Simulation summary

When Ag8Ge in No. 139 is calculated with HSE, the enthalpy of formation is 0.05 eV/atom. We ran vdW-DF2 on Ti6Ga2N in No. 164 and found that its enthalpy of formation is -0.59 eV/atom. We ran r²SCAN on VRuF6 in No. 148 and found that its enthalpy of formation is -2.56 eV/atom. We ran HSE on Pd2Au2Zn in No. 139 and found that its enthalpy of formation is -0.40 eV/atom. When ZrGe2S2Se4 in No. 5 is calculated with GGA-PBEsol (remark: doubtful: it includes the strain energy of another functional's geometry), the enthalpy of formation is -0.52 eV/atom. When AlSbSiSe in No. 156 is calculated with r2SCAN+D4, the enthalpy of formation is -0.34 eV/atom. When Ag2ZnSiS4 in No. 82 is calculated with HSE, the enthalpy of formation is -0.61 eV/atom. We ran RPA@r2SCAN on Ni3WB4 in No. 8 and found that its enthalpy of formation is -0.13 eV/atom. We ran r²SCAN on ZnCuP in No. 189 and found that its enthalpy of formation is -0.01 eV/atom. We ran mBEEF on RhSn2 in Fm-3m and found that its enthalpy of formation is -0.53 eV/atom. We ran RPA@r2SCAN on NbRu2Ti in No. 225 (remark: doubtful: it includes the strain energy of another functional's geometry) and found that its enthalpy of formation is -0.47 eV/atom. When Zn6ZrO8 in Fm-3m is calculated with r2SCAN+D3(BJ), the enthalpy of formation is -1.86 eV/atom. When RbBa2TlI6 in R3 is calculated with r2SCAN+D4, the enthalpy of formation is -1.91 eV/atom. We ran r2SCAN+SOC on Pb4S2SeTe in No. 119 and found that its enthalpy of formation is -0.49 eV/atom. We ran HSE on AgZnPO4 in No. 82 and found that its enthalpy of formation is -1.75 eV/atom. When Zr4N in No. 65 is calculated with HSE, the enthalpy of formation is -0.79 eV/atom. When InAl2NSb2 in No. 8 is calculated with rev-vdW-DF2 (remark: doubtful: it includes the strain energy of another functional's geometry), the enthalpy of formation is -0.27 eV/atom. We ran DFT-LDA on CsSnTeS2 in P1 (remark: doubtful: it includes the strain energy of another functional's geometry) and found that its enthalpy of formation is -0.65 eV/atom. When BaZnAg2Ga in No. 107 is calculated with r²SCAN, the enthalpy of formation is -0.26 eV/atom. When TaWMo2S8 in No. 156 is calculated with DFT-LDA, the enthalpy of formation is -1.10 eV/atom. We ran GGA-PBEsol on Sc4C2SbP in No. 187 and found that its enthalpy of formation is -0.87 eV/atom. When LaCaAuAg in No. 216 is calculated with MS0, the enthalpy of formation is -0.62 eV/atom. When Mg5AsP7 in No. 8 is calculated with DFT-LDA (remark: doubtful: it includes the strain energy of another functional's geometry), the enthalpy of formation is -0.43 eV/atom. We ran r²SCAN on BeZn2Te3 in No. 36 and found that its enthalpy of formation is -0.52 eV/atom. When Na2CdHfSe2Te2 in Fmm2 is calculated with rev-vdW-DF2 (remark: doubtful: it includes the strain energy of another functional's geometry), the enthalpy of formation is -0.79 eV/atom. When B2 PtAl is calculated with r²SCAN, the enthalpy of formation is -0.99 eV/atom. When PtAl (P213) is measured, the formation enthalpy is -47.95 kcal/mol (298 K). When Cs3RbAg2Bi2 in No. 6 is calculated with HSE, the enthalpy of formation is -0.39 eV/atom. When Ti5S4 in No. 87 is calculated with r²SCAN, the enthalpy of formation is -1.45 eV/atom. When Ca2PdZnP2 in No. 187 is calculated with vdW-DF-cx, the enthalpy of formation is -0.93 eV/atom. When LaSc2Zn in P4/mmm is calculated with r2SCAN+D3(BJ)-ATM, the enthalpy of formation is -0.16 eV/atom. When Cu3YAl2O6 in No. 12 is calculated with optPBE-vdW, the enthalpy of formation is -2.33 eV/atom. When Ti3VCr2N6 in C2/m is calculated with GGA-PBEsol (remark: doubtful), the enthalpy of formation is -1.32 eV/atom.